First-principles data

Na2BiCu4O8 (Ibam) | r²SCAN | crystallographic density D_x: 5.77 g cm⁻³ | cohesive energy: 3.87 eV atom⁻¹ | D(E_F): 0.17 per eV per atom